Formula	Symmetry	Functional	DOS within ~0.2 eV of EF [states/eV per atom]
hexagonal SbNbAs2F2	P-6m2	r²SCAN+rVV10	0.262
LaPd5	P6/mmm	SCAN	0.789